Computed values

DFT-HSE06 gives Mg1 O2 Sr1 (space group #129) a computed smallest direct gap of 5.012 eV.
DFT-r2SCAN gives MgCd2ZnO4 (space group R3m) a computed smallest direct gap of 0.559 eV.
HSE03 gives Cd2 Mg1 Te4 Zn1 (space group #160) a computed smallest direct gap of 1.563 eV.
evGW@r2SCAN gives Li2H4O2BrI (space group Pmm2) (-1% uniaxial strain along [001]) a computed smallest direct gap of 7.266 eV.